Simulation summary

An In-for-Sn substitution (InSn) in rutile tin dioxide (P4₂/mnm) (charge +1, spin 1, about C2v symmetry, nucleus: Sn with 6 O at 2.06 to 2.07 Å, 3.73 Å from the atom with the most spin, mean of 2 alike) was studied in HSE06 (remark: the isotropic part lacks core polarization), where its a_iso(¹¹⁹Sn) equals 5.62 MHz and its axial component b of the tin-119 hyperfine tensor (A∥ = A_iso + 2b) equals -0.24 MHz.